Cu2AlGaO4 (P-3m1), -2% biaxial strain in the (0001) plane
functional: DFT-PBE
cell volume per atom: 10.5 A^3/atom

monoclinic Lu₂TaNbO₈ (P2)
functional: DFT-PBE
E_f: -3.16 eV per atom

rhombohedral InGaSSe (R3m)
functional: PBE+D3(BJ)
cell volume per atom: 25.2 A^3/atom

cubic Zr₄CN₃ (Pm3̄m)
functional: DFT-PBEsol
cell volume per atom: 12.0 A^3/atom

orthorhombic AgInV₂O₆ (Cmcm)
functional: PBE+U
max. atomic spin moment ms: 1.050 Bohr magnetons

Ti₂Pt₂S₄Te₃Se, two-dimensional (2D) nanosheet, fixed Sn₂Pt₂S₄Te₃Se cell
functional: WC
remark: doubtful
workfunction: 5.00 eV

alpha-NaAlO2 (R-3m), -1.2% biaxial strain in the (0001) plane
functional: DFT-PBE
calculated smallest direct gap: 4.879 eV

rhombohedral Ge₂SSe (R3̄m), external pressure of 0.5 GPa
functional: SevenNet-l3i5 (machine-learned potential)
cell volume per atom: 21.4 A^3/atom

orthorhombic HfWTi₂O₈ (Pmmm), +1.6% (001) biaxial strain
functional: PET-OMat-S (machine-learned potential)
E_strain: 9.569 meV per atom
mean in-plane stress (negative in compression): 7.948 GPa

trigonal ScIn₂GaN₄ (P3m1), -2.4% (0001) biaxial strain
functional: WC
calculated bandgap energy: 0.83 eV

tetragonal RuCoTiSi₆ (I4mm)
functional: DFT-PBEsol
mass density: 4.808 g/cm³
mean distance to the closest neighbouring atom: 2.400 Å
cell length a: 3.561 Å
length of lattice vector c: 20.51 Å
⟨d⟩ from the Ti site to its 8 NNs: 2.621 Å

tetragonal ZnSbBiS (P4/nmm), external pressure of 3 GPa
functional: DFT-PBEsol
cell volume per atom: 22.0 A^3/atom